DFT results

With hybrid DFT (HSE06), we obtain for neutral Rb_Ca in RbCaCl3 [No. 161] (relative to the pure elements, supercell of 40 atoms) (remark: doubtful: it includes the strain energy of another functional's geometry) a ΔEf of 5.96 eV.
With DFT-PBEsol, we obtain for Cr_Si (9-fold site) in Ta5Si3 [No. 69] (1/12 substitution) a ΔE_sub of 3.16 eV.